Task: estimate the WC result for the (10-10) surface of wurtzite HgS (thickness t = 7.2 Å).
Answer: calculated band-gap energy 1.00 eV
Experiment gives bulk HgS (hexagonal, P3121) a band gap of 2.0 eV (300 K).